Calculated properties

At the r²SCAN level, rhombohedral HfNbCN (space group No. 160) shows a formation energy of -1.3 eV per atom.

According to GGA-PBEsol, monoclinic In8P3As5 (space group No. 6) (Pm chemical order, 46% hetero-pairs) has a formation energy of -0.2 eV per atom.

According to GGA-PBE, monoclinic Ir4GeSi3 (space group No. 6) has a formation energy of -0.6 eV per atom.

According to rev-vdW-DF2, tetragonal La2ScAlO6 (space group No. 123) (remark: doubtful: it includes the strain energy of another functional's geometry) has a formation energy of -3.6 eV per atom.